We ran HSE06 ΔSCF on r2SCAN+rVV10 geometries on an Al atom (bonded to 2 C and Cl, and to O of the surface) of intact adsorbed AlMe2Cl on bare a-Al2O3 surface (at a coverage of 0.90/nm²) (remark: not checked against measurements; one small patch, and a learned potential made the glass; at best metastable, as a reacted form is lower) and found that its core-level Al 2p3/2 binding-energy shift (relative to Al bonded to 2 C and Cl in gaseous AlMe2Cl) is -1.33 eV.
We ran RPBE ΔSCF on r2SCAN+rVV10 geometries on an Al atom (bonded to H and N, and to 2 Ru of the surface) of intact adsorbed AlH3(NMe3) on clean RuAl(110) slab (at a coverage of 1.00/nm²) (remark: its lab check passed, but had no case like this; partly dissociated, with a bond stretched by over 18%) and found that its core-level Al 2p3/2 binding-energy shift (relative to the substrate's own line) is 1.11 eV.
We ran HSE06 ΔSCF on r2SCAN+rVV10 geometries on an Al atom (bonded to 2 C and Cl, and to O of the surface) of intact adsorbed AlMe2Cl on bare a-InGaZnO4 surface (at a coverage of 0.86/nm²) (remark: not checked against measurements; one small patch, and a learned potential made the glass; at best metastable, as a reacted form is lower) and found that its core-level Al 2p3/2 binding-energy shift (relative to Al bonded to 2 C and Cl in gaseous AlMe2Cl) is -1.28 eV.
When an Al atom (bonded to 3 C) of gaseous triisopropylaluminium (Al(iPr)3) (isolated, in vacuum) is calculated with r2SCAN ΔSCF on r2SCAN+rVV10 geometries (remark: its lab check passed, but lacked some of these elements), the core-level Al 2p3/2 binding-energy shift (relative to Al bonded to 3 Cl in gaseous AlCl3) is -3.98 eV, the initial-state part of the Al 2p3/2 shift (relative to Al bonded to 3 Cl in gaseous AlCl3) is -3.58 eV and the final-state (screening) part of the Al 2p3/2 shift (relative to Al bonded to 3 Cl in gaseous AlCl3) is -0.40 eV.
We ran r2SCAN ΔSCF on r2SCAN+rVV10 geometries on a surface Al atom (bonded to 3 N, and to Br of the adsorbate; 0.1 Å above the adsorbate-free surface's top heavy atom) beside reacted HBr (split into Br (on Al) and H (on N)) on clean AlN(10-10) slab (at a coverage of 1.08/nm²) (remark: its lab check passed, but had no case like this; other products may be lower) and found that its core-level Al 2p3/2 binding-energy shift (relative to the substrate's own line) is 0.79 eV, its initial-state part of the Al 2p3/2 shift (relative to the substrate's own line) is 0.65 eV and its final-state (screening) part of the Al 2p3/2 shift (relative to the substrate's own line) is 0.14 eV.
We ran HSE06 ΔSCF on r2SCAN+rVV10 geometries on an Al atom (bonded to H and 2 C, and to N of the surface) of intact adsorbed AlHMe2 on β-Si3N4 (0001) facet functionalized with NH2 at 6.0/nm² and NH at 6.0/nm² (at a coverage of 0.67/nm²) (remark: not checked against measurements) and found that its core-level Al 2p3/2 binding-energy shift (relative to Al bonded to H and 2 C in gaseous AlHMe2) is -3.52 eV.
When an Al atom (bonded to 3 C, and to O of the surface) of intact adsorbed AlMe3 on amorphous HfO2 with 6.7 OH groups/nm² (at a coverage of 0.84/nm²) is calculated with HSE06 ΔSCF on r2SCAN+rVV10 geometries (remark: not checked against measurements; one small patch, and a learned potential made the glass; a bond of the surface opens), the core-level Al 2p3/2 binding-energy shift (relative to Al bonded to 3 C in gaseous AlMe3) is -2.16 eV.
We ran RPBE ΔSCF on r2SCAN+rVV10 geometries on a surface Al atom (bonded to 6 Ni and 2 Al, and to 2 O of the adsorbate; 0.3 Å above the adsorbate-free surface's top heavy atom) beside reacted O3 (split into 3 × O (on Al and Ni)) on clean NiAl(110) slab (at a coverage of 1.08/nm²) (remark: its lab check passed, but had no case like this; other products may be lower) and found that its core-level Al 2p3/2 binding-energy shift (relative to the substrate's own line) is 0.61 eV.